Computed values

DFT-HSE06 run on CoPd2Zn (space group P4mm, #99) finished: density of states within about 0.2 eV of the Fermi energy = 0.329 states/eV per atom, spin polarization near the Fermi level = -27.59 %, largest on-site spin moment = 2.408 Bohr magnetons